Calculated properties

r²SCAN gives MnSc4 [C2/m] an atomic volume of 23 Å³/atom.
HSE gives Ni2CrO5 [I41/amd] an atomic volume of 12 Å³/atom.
r²SCAN predicts that BaCo4N2 [P-1] has an atomic volume of 14 Å³/atom.
r2SCAN+U predicts that Fe11O20Zn4 [I4_1/a] has an atomic volume of 11 Å³/atom.
r²SCAN gives HfNi6Si [P4/mmm] an atomic volume of 11 Å³/atom.
r²SCAN predicts that NaO4Pb2 [R-3m] has an atomic volume of 16 Å³/atom.
r²SCAN gives Ir2Si3 [Pmn2_1] an atomic volume of 15 Å³/atom.
GGA-PBEsol gives Ge2La2Pd [I4_1/amd] an atomic volume of 24 Å³/atom.
r2SCAN+U predicts that As2NiO6 [P-31m] has an atomic volume of 10 Å³/atom.
r2SCANh predicts that Ag2Ba2Bi2PbTe4 [P-3m1] has an atomic volume of 37 Å³/atom.
r2SCAN+rVV10 predicts that ScGaSb2 [P2/m] has an atomic volume of 27 Å³/atom.
r²SCAN predicts that ordered Ni3Ge0.5Si0.5 [P4/mmm] has an atomic volume of 11 Å³/atom.
r2SCAN+U gives FeO4Zr [P2_1/c] an atomic volume of 11 Å³/atom.
r²SCAN predicts that MgSi [P2_1/m] has an atomic volume of 19 Å³/atom.
r2SCAN+U+rVV10 predicts that VSbO4Se [P21212] has an atomic volume of 15 Å³/atom.
r2SCAN+rVV10 gives CuInTe4Zr [P3m1] an atomic volume of 30 Å³/atom.